According to vdW-DF2, Hf(NMe2)4 adsorbed on bare tetragonal W2N(001), of the β-Mo2N type (0.68 intact molecules per nm²) (remark: the surface is metastable, as it has a lower form) has a shortest interfacial N-W bond, adsorbate N to substrate W of 2.27 Å.